Computed values

RhPdZnGa (space group P4mm) | r²SCAN | Rh 4d partial density of states at the Fermi level per eV per Rh atom 0.46 | Pd 4d partial density of states at the Fermi level per eV per Pd atom 0.19 | Zn 3d partial density of states at the Fermi level per eV per Zn atom 0.008 | Ga 4s partial density of states at the Fermi level per eV per Ga atom 0.035 | Ga 4p partial density of states at the Fermi level per eV per Ga atom 0.28
CaPb3Cl4F4 (space group P4mm) | r²SCAN shifted to the HSE06 gap + spin-orbit coupling | RI at 589 nm (polarization ⊥ c) 2.12 | RI at 589 nm (along c) 2.02